Calculated properties

CrSi2-type TaGe2
functional: r2SCAN meta-GGA
density of states within about 0.2 eV of the Fermi energy: 0.341 states/eV per atom

ordered FeSe0.5Te0.5 (11-20) surface (space group P-6m2), 5.8 Å film
functional: PW91
density of states within about 0.2 eV of the Fermi energy: 1.013 states/eV per atom
spin polarization near the Fermi level: -37.07 %
highest spin moment of any atom: 1.953 Bohr magnetons

B1 HfN (001) surface, 6.8 Å film
functional: PBE+rVV10L
density of states within about 0.2 eV of the Fermi energy: 0.345 states/eV per atom

NiAgIn (11-20) surface (space group P3m1), 6.6 Å film
functional: DFT-LDA
density of states within about 0.2 eV of the Fermi energy: 0.602 states/eV per atom

PtSeTe (11-20) surface (space group P3m1), 9.8 Å film
functional: r2SCAN meta-GGA
density of states within about 0.2 eV of the Fermi energy: 0.332 states/eV per atom

CoNiSi4 (space group P4/mmm), (101) surface, 9.2 Å film
functional: WC
density of states within about 0.2 eV of the Fermi energy: 0.223 states/eV per atom

TiMo2 (space group P21/m)
functional: DFT (PBEsol)
density of states within about 0.2 eV of the Fermi energy: 0.884 states/eV per atom

B2 ScAg (110) surface, 12.0 Å film
functional: PW91
density of states within about 0.2 eV of the Fermi energy: 1.006 states/eV per atom

TiPt3, slab model of the (111) surface, about 9 Å thick, with Ni for the outermost Pt
functional: DFT (PBEsol)
density of states within about 0.2 eV of the Fermi energy: 0.618 states/eV per atom

orthorhombic PtSi (space group Pnma), (001) surface, 11.8 Å film
functional: DFT (PBE)
density of states within about 0.2 eV of the Fermi energy: 0.277 states/eV per atom

β-tin Si (001) surface, 7.2 Å film
functional: SCC-DFTB (tight binding)
density of states within about 0.2 eV of the Fermi energy: 0.418 states/eV per atom

EuGe2-type CaSi2
functional: DFT (PBE)
density of states within about 0.2 eV of the Fermi energy: 0.184 states/eV per atom
average Fermi velocity: 6.357 10⁵ m/s